Calculated properties

lithiowodginite (LiTa3O8), (22-1) surface, outermost layer O, subsurface O, 2 O, O, O and LiTa3, from the bulk band edges by r²SCAN → electron affinity 4.08 eV
monoclinic ZrO2 (P2_1/c, no. 14), magnesium-gallium pair (Mg(Zr)–Ga(Zr)) by r²SCAN (remark: the host may rearrange around Ga_Zr–Mg_Zr(-1)) → transition level above valence band (-1/-3) 1.06 eV
ZrNiSi (101) (Pnma, no. 62), outermost layer ZrSi, subsurface Zr by r²SCAN → surface energy 2.08 J/m2
TlNdS2 (R-3m, no. 166), lead-on-thallium substitution, at the chemical potential limit most favorable to the defect by r²SCAN+rVV10 with HSE06 band edges → formation energy with Fermi level at valence band top (charge +1) -0.48 eV, formation energy with Fermi level at valence band top (charge -1) 3.06 eV
beta-RbNdMo2O8, small hole polaron by r²SCAN → trapping energy 0.89 eV, level above valence band 2.34 eV, distortion energy 1.45 eV
scheelite-type CaSeO4 (112), outermost layer O, subsurface O, O and O, from the bulk band edges by HSE06 → ionization energy 9.22 eV
In3BiTe (100) (P2_1/m, no. 11), outermost layer In, subsurface Bi by r²SCAN+rVV10 → work function 4.12 eV
SrSi(AsO4)2 (112) (C2/m, no. 12), outermost layer O, subsurface O and As by r²SCAN → filled surface states above valence top 0.99 eV, tensile surface stress averaged over directions 0.3 N/m
Mg2HgZnSe4 (I-42m), N on Se's site, in the growth that favours it most by r²SCAN+rVV10 with HSE06 band edges → formation energy with Fermi level at valence band top (charge +2) 3.39 eV, formation energy with Fermi level at valence band top (charge +1) 3.29 eV, formation energy with Fermi level at valence band top (charge -1) 4.26 eV
SrNb8O14 (110) (Pbam, no. 55), outermost layer half a layer of Sr2O2, subsurface Nb, from the bulk band edges by HSE06 → ionization energy 4.26 eV
MgCd4Te5 (I-4m2), Cd on Te's site, site 2c at 0 0.5 0.25 by HSE06 → transition level above valence band (+2/+1) 1.15 eV, transition level below conduction band (+2/+1) 0.71 eV, transition level above valence band (+1/0) 1.17 eV, transition level below conduction band (+1/0) 0.69 eV, transition level above valence band (0/-1) 1.73 eV, transition level below conduction band (0/-1) 0.13 eV
MgZnSe2 (I-42d, no. 122), fluorine-on-selenium substitution, at the chemical potential limit most favorable to the defect by r²SCAN+rVV10 with HSE06 band edges → formation energy with Fermi level at valence band top (charge +1) -0.25 eV, formation energy with Fermi level at valence band top (charge 0) 2.49 eV, formation energy with Fermi level at valence band top (charge -1) 4.33 eV
NiF3 (R-3, no. 148) by r²SCAN+U → net moment 0.25 μB/atom
Ba4O3 (01-12) (R-3m, no. 166), outermost layer Ba, subsurface half a layer of O, Ba and O by r²SCAN+rVV10 → tensile surface stress averaged over directions 1.0 N/m
beta-Ga2O3 (C2/m), Si on Ga's site by HSE06 (remark: shallow levels aren't counted) → only stable charge 1 e
Cu2MgO4 (I4_1/a, no. 88), chromium-on-magnesium substitution, μi fixed by the host's decomposition phases by r²SCAN with HSE06 band edges (remark: further charges may be stable) → formation energy with Fermi level at valence band top (charge +2) -0.42 eV, formation energy with Fermi level at valence band top (charge +1) 1.29 eV
SnO2 (P42/mnm), Hf migration by the interstitial mechanism, rutile, charge +4 by r²SCAN → migration barrier (along [0 0 1]) 1.22 eV, upper bound on the migration barrier (in all three dimensions) 1.76 eV
Y2CuO4 (100) (Cmce, no. 64), outermost layer half a layer of CuO2, subsurface Y by r²SCAN → surface energy 1.41 J/m2
Ca2Pd3In (R-3m), (0001) surface, ending in Ca over 3 Pd by r²SCAN → work function 2.34 eV
Pb9TiO11 (P4) by HSE06 → calculated layer band gap 3.82 eV
YAlO3 (Pnma, no. 62), electron self-trapping by r²SCAN → trapping energy 0.43 eV, level below conduction band 1.48 eV, distortion energy 1.05 eV, hopping barrier 0.07 eV
CdSe (P63mc), interstitial H by r²SCAN+rVV10 with HSE06 band edges (remark: further charges may be stable) → transition level above valence band (+1/-1) 1.53 eV, transition level below conduction band (+1/-1) 0.02 eV
LiBS2O8 (001) (Pc, no. 7), outermost layer half a layer of O, subsurface half a layer of O and S, from the bulk band edges by HSE06 → electron affinity 2.29 eV
polar orthorhombic HfO2 (Pca2_1, no. 29), hydrogen-strontium pair (H(i)–Sr(Hf)) by HSE06 → metastable transition level above valence band (0/-1) 0.99 eV, metastable transition level below conduction band (0/-1) 5.09 eV, metastable transition level above valence band (-1/-2) 5.86 eV, metastable transition level below conduction band (-1/-2) 0.22 eV, metastable transition level above valence band (-2/-3) 2.41 eV, metastable transition level below conduction band (-2/-3) 3.68 eV
MgGa2SnAs4 (101) (I-42m, no. 121), outermost layer half a layer of Mg, subsurface As, from the bulk band edges by r²SCAN+rVV10 → ionization energy 4.81 eV
ZnGa2O4 spinel (100), outermost layer half a layer of Zn, subsurface 2 O, from the bulk band edges by HSE06 → ionization energy 7.55 eV
TaHS2 (R3m, no. 160) by r²SCAN+rVV10 → cohesive energy with spin-orbit coupling 5.09 eV/atom
ZnInGaO4 (R3m, no. 160), sodium-on-indium substitution by r²SCAN with HSE06 band edges (remark: further charges may be stable) → emission width at 300 K (electron capture at charge -1) 0.56 eV
Fe1.25Ga0.75O3 (R-3c), random alloy by r²SCAN+U → mixing energy 18.2 meV/atom, interaction parameter 0.195 eV per shared site, density 5.66 g/cm³, volume above Vegard's law 0.4 %
Zn2SnSiAs4 (I-42m), (101) surface, ending in half a plane of Sn over As by r²SCAN → outer atoms move out from slab middle (Sn) -0.54 Å
VO3 (001) (C2/m, no. 12), outermost layer half a layer of O, subsurface half a layer of O and 2 O, from the bulk band edges by r²SCAN+rVV10 → electron affinity 7.09 eV
Pb2B2O5 (P1, no. 1), oxygen self-interstitial, at the chemical potential limit most favorable to the defect by r²SCAN with HSE06 band edges (remark: further charges may be stable) → formation energy with Fermi level in mid gap 1.46 eV